First-principles data

When CaMn2Sb2 (P-3m1) (start: HSE06) is calculated with DFT (HSE06), the E_g (HSE06 starting point for G₀W₀) is 0.97 eV.